{"formula": "5-layer WS₂ film with layer sequence AbA BcB AbA BcB CbC (anion sites in capitals, lettered from the bottom)", "case": "sites labeled bottom to top, uppercase for anions and lowercase for cations", "xc": "rev-vdW-DF2", "remark": "not checked against measurements; this method probably binds layers somewhat too strongly", "Eb per interface [meV Å⁻²]": 22.63}
{"formula": "6-layer stack of BN in Ab Bc Ca Bc Ca Bc stacking", "case": "sites labeled bottom to top, uppercase for anions and lowercase for cations", "xc": "r2SCAN+rVV10", "remark": "not checked against measurements", "Eb per interface [meV Å⁻²]": 21.71}